Within r2SCAN+rVV10, triclinic Cs₂SnTe₃ (space group P1̄) is found to have an average volume of cesium atoms by Bader partitioning of 41.9 Å3, an average volume of tin atoms by Bader partitioning of 26.0 Å3 and an average volume of tellurium atoms by Bader partitioning of 56.2 Å3. monoclinic Rb₂Na₂OsO₆ (space group C2/m) was studied in DFT (r2SCAN), where its average volume of rubidium atoms by Bader partitioning equals 24.3 Å3, its average volume of sodium atoms by Bader partitioning equals 8.4 Å3, its average volume of osmium atoms by Bader partitioning equals 8.9 Å3 and its average volume of oxygen atoms by Bader partitioning equals 16.3 Å3.